Computed values

crystal  case  method  remark  result
bulk AlSb (F-43m) in which Mg substitutes for 6.25% of the Al (N_Mg = 1.1×10²¹ cm⁻³)  periodic array of neutral dopants, at the undoped r2SCAN+rVV10 lattice, no spin-orbit coupling  LAK on r2SCAN geometries  not checked against measurements  Ec(L) − E_CBM in the undoped host 0.216 eV; change with doping in the height of the L valley above the conduction band edge 0.057 eV; undoped-host Γ-valley offset EΓ − Ec 0.706 eV; shift of the Γ-point conduction band valley relative to EC after doping 0.043 eV
GaP (F-43m) with Se on 1.56% of the P sites (3.9×10²⁰ cm⁻³)  periodic array of neutral dopants, at the undoped r2SCAN lattice, no spin-orbit coupling  TASK on r2SCAN geometries  not checked against measurements  Ec(L) − E_CBM in the undoped host 0.232 eV; change with doping in the height of the L valley above the conduction band edge 0.020 eV; undoped-host Γ-valley offset EΓ − Ec 0.797 eV; shift of the Γ-point conduction band valley relative to EC after doping 0.032 eV
Zn-doped GaSb (F-43m, 5.5×10²⁰ cm⁻³, 3.12% of Ga sites substituted)  periodic array of neutral dopants, at the undoped r2SCAN+rVV10 lattice, no spin-orbit coupling  r²SCAN  not checked against measurements  Ec(L) − E_CBM in the undoped host 0.194 eV; change with doping in the height of the L valley above the conduction band edge -0.017 eV; undoped-host conduction valley offset from the CBM at 0.81 along Γ→X 0.557 eV; Δ(E_valley − Ec), doped minus undoped, for the CB valley at 0.81 of Γ→X -0.021 eV
Mg-doped GaSb (F-43m, 5.5×10²⁰ cm⁻³, 3.12% of Ga sites substituted)  periodic array of neutral dopants, at the undoped r2SCAN+rVV10 lattice, no spin-orbit coupling  r²SCAN  not checked against measurements  Ec(L) − E_CBM in the undoped host 0.194 eV; change with doping in the height of the L valley above the conduction band edge -0.022 eV; undoped-host conduction valley offset from the CBM at 0.81 along Γ→X 0.557 eV; Δ(E_valley − Ec), doped minus undoped, for the CB valley at 0.81 of Γ→X -0.030 eV